r²SCAN on r²SCAN+rVV10 geometries run on bare hexagonal La2O3(0001), Si atom (in Cl3Si; bonded to 3 Cl, and to O of the surface) of reacted SiCl4 (split into Cl3Si (on La and O) and Cl (on La)), coverage 0.83 per nm² (remark: other products may be lower; a little less sure, as it converged slowly) finished: final-state Bader charge of Si, including the core-hole charge = 2.62 e, adsorbate's uptake of Bader electrons in response to core ionisation (overstates the charge transfer) = 0.30
DD-r²SCAN run on MgO in Fm-3m, Zr on Mg's site, net spin 1 μB at charge +1 and 2 μB at charge 0 (remark: the carrier changes its orbital on the way; such barriers missed their lab check, and real ones can be far lower) finished: activation barrier for capture of an electron at charge +1, Marcus model = 0.02 eV
ωB97M-V//r²SCAN+rVV10 with a CCSD(T) cluster correction run on α-cristobalite SiO2(101) with 4.9 single silanols per nm², reaction O-V(NMe2)3* + H2O + H2O → O-V(NMe2)2(OH)* + HNMe2 + H2O (co-reactant's ligand exchange; following O-H* + V(NMe2)4 → O-V(NMe2)3* + HNMe2; the grafted V is bonded to one O of the surface), 1.63 nm² cell (remark: r2SCAN+rVV10 missed its lab check on barriers; the reference surface isn't in its lowest form; the reference surface relaxed to a lower form) finished: activation barrier relative to the adsorbed state = 0.41 eV, apparent barrier referenced to separated reactants = -0.10 eV, reverse barrier height with respect to the products in their adsorbed state = 1.02 eV, max(Ej − Ei) over all states i and later states j of the reaction path, including the desorbed state = 1.15 eV
DFT (PBEsol) run on single Si atom adsorbed on Au(111) (remark: the same calculation in r2SCAN+rVV10 missed its lab check on barriers) finished: activation energy for adatom hopping along the easiest direction = 0.193 eV, activation energy for adatom exchange with a surface atom = 0.401 eV
detailed balance with unit sticking on optB88-vdW//rev-vdW-DF2 run on Ru(C2H5)Cp(CO)2 adsorbed on Ru(10-11) (remark: the same calculation in rev-vdW-DF2 missed its lab check on binding energies; some starts fell apart, so it may be short-lived) finished: log10 of the desorption rate constant in s⁻¹ at 200 °C = -15.4, log10 of the desorption rate constant in s⁻¹ at 300 °C = -9.2, log10 of the desorption rate constant in s⁻¹ at 400 °C = -4.9
DD-PBE0 on HSE06 geometries run on monoclinic zirconia, Hf replacing Zr next to an O interstitial, charge +1, spin 1/2, about C1 symmetry, nucleus: Hf with 8 O at 2.04 to 2.81 Å, part of the defect, 2.81 Å from the atom with the most spin (remark: this charge is never the stable one; the isotropic part lacks core polarization) finished: isotropic hyperfine coupling constant of ¹⁷⁷Hf = 5.40 MHz, axial part (A∥ − A_iso)/2 of the ¹⁷⁷Hf hyperfine tensor = 2.09 MHz
DD-PBE0 + transition-state theory with r²SCAN prefactors run on O vacancy in amorphous In–Ga–Zn–O with a cation ratio In:Ga:Zn of 5:1:6, 162-atom sample no. 2 (remark: a learned potential made the glass; not checked against measurements; corrected for the glass's own relaxation) finished: log₁₀(D₀ / cm² s⁻¹) for charge state +2, 100–400 °C = -0.1
LDA on r²SCAN+rVV10 geometries run on a shorted capacitor of polar (Pca21) Hf0.5Zr0.5O2 (001) between Hf-ended HfN(111) electrodes, 8 cation planes thick, ordered alloy, rock-salt HfN strained to fit the film, abrupt single-domain model, polarization counted from cubic fluorite, polarized from bottom to top, with one O moved from the film's outermost layer into the electrode at the top interface, one per 79 Å², neutral cell (remark: the same calculation in r2SCAN+rVV10 missed its lab check; the electrode is strained by up to 5.3%; the film became distorted at an interface) finished: film-to-electrode O transfer energy ΔE = 6.43 eV
PBE0-D3(BJ)//ωB97X-D3(BJ) run on gas-phase protolysis Co(EtCp)2 + HCl → Co(EtCp)Cl + EtCpH, EtCpH: 1-ethylcyclopentadiene (remark: the same calculation in ωB97M-V missed its lab check on transition metals' reaction enthalpies) finished: ΔH_rxn at 298 K = -2.7 kJ/mol
r²SCAN+rVV10 run on OH adsorbed on bare TiC(100), coverage 0.82 per nm², intact (remark: at best metastable, as a reacted form is lower in r2SCAN+rVV10) finished: net Bader charge of the adsorbate = -0.59 e, work function shift upon adsorption = 0.22 eV, absolute Hirshfeld spin moment of the adsorbate = 0.00 μB
rev-vdW-DF2 on rescaled r²SCAN+rVV10 geometries run on orthorhombic phosphorus in Cmce, decohesion between adjacent (010) planes, black-phosphorus-type structure, axes a < c < b, cut between atomic planes 3.22 Å apart (remark: not checked against measurements) finished: relaxed work of separation W_sep in the 1×1 surface cell (both surfaces combined) = 0.497 J m⁻², unrelaxed cleavage energy (total for both faces) = 0.482 J m⁻², maximum of the rigid traction-separation curve, estimated at the opening of the r2SCAN+rVV10 maximum = 2.38 GPa
DFT (r2SCAN) run on tetragonal hafnium silicate in I41/amd, Si-on-Hf antisite defect next to a vacancy on the Hf sublattice, in its lowest form at each charge (remark: not checked against measurements) finished: relaxation volume (charge state -1, electron reservoir at the VBM) = 5.2 Å^3, trace of the relaxation volume tensor for q = -1, EF at the CBM = 1.2 Å^3
hybrid DFT (HSE06) run on silicon, S at a substitutional site next to a H interstitial defect, charge 0, spin 1/2, about C3v symmetry, nucleus: Si with 4 Si at 2.35 to 2.36 Å, 3.86 Å from the atom with the most spin, mean of 3 alike (remark: the cell is far too small for this state; the isotropic part lacks core polarization) finished: A_iso(²⁹Si) = -22.4 MHz, anisotropic part b of the silicon-29 hyperfine interaction (where A∥ = a + 2b) = -0.62 MHz
r²SCAN+rVV10//rev-vdW-DF2 run on TaF5* → TaF4* + F* on Si-terminated TaSi2(10-12) with 11.8 Si/nm² preadsorbed, 1.53 nm² cell (remark: the same calculation in rev-vdW-DF2 missed its lab check on clean surfaces' barriers) finished: energy barrier for the surface reaction from the adsorbed initial state = 0.05 eV, transition-state energy relative to the gas-phase reactant = -0.90 eV, change in transition-state energy from the clean surface, with both energies relative to the gas = -0.40 eV
PBEsol ΔSCF on r²SCAN+rVV10 geometries run on hydroxylated α-Al2O3(0001) surface with 15.3 bridging OH groups per nm², surface O atom (bonded to H and 2 Al, and to W of the adsorbate; donating 2 H bonds to O; level with the adsorbate-free surface's top heavy atom; one of 2 alike) beside the adsorbed product of the step O-H* + W(NtBu)2(NMe2)2 → O-W(NtBu)2(NMe2)* + HNMe2, coverage 0.73 per nm² (remark: its lab check passed, but had no case like this; the product may have lower forms) finished: O 1s core ionization energy (relative to the vacuum level of the surface with no adsorbate, calibrated using one experimental peak) = 535.50 eV, O 1s CLS relative to the substrate component = 1.16 eV
r²SCAN with HSE06 band edges run on orthorhombic silicon carbodiimide nitride in Aea2, Ba replacing Si (remark: the host's gap may be too narrow) finished: acceptor ionization energy (-1/0) = 1.36 eV, (-1/0) charge transition level below the CBM = 4.41 eV, (-2/-1) charge transition level above the VBM = 2.17 eV, (-2/-1) charge transition level below the CBM = 3.60 eV